First-principles data

| Crystal | Symmetry | Case | Functional | Remark | Carbon 1s initial-state chemical shift in binding energy, referenced to the perfect lattice and averaged over the 4 atoms in the lower-valued of 2 distinct sets lying 3.0 Å from the centre of the defect [eV] | Initial-state ΔE_B(C 1s) w.r.t. perfect crystal (one atom at r = 3.0 Å from defect center, higher-valued of 2 site types at this r) [eV] | Initial-state C 1s BE shift vs. pristine bulk (one atom at 3.1 Å from the defect center, lower-valued of 2 distinct environments there) [eV] | Initial-state ΔE_B(C 1s) w.r.t. perfect crystal (one atom at r = 3.1 Å from defect center, higher-valued of 2 site types at this r) [eV] | Initial-state C 1s BE shift vs. the perfect crystal (avg. of 4 atoms, 3.5 Å from defect center) [eV] | Initial-state C 1s BE shift vs. pristine bulk (one atom, 5.2 Å from defect center) [eV] |
|---|---|---|---|---|---|---|---|---|---|---|
| 4H-SiC | No. 186 | Cl–O complex (Cl_{C}–O_{i}), polytype 4H, defect charge +1, C position with 4-fold Si coordination at 1.89 Å | r2SCAN | such values missed their lab check | 0.02 | 0.73 | 0.74 | 0.81 | 0.43 | 0.83 |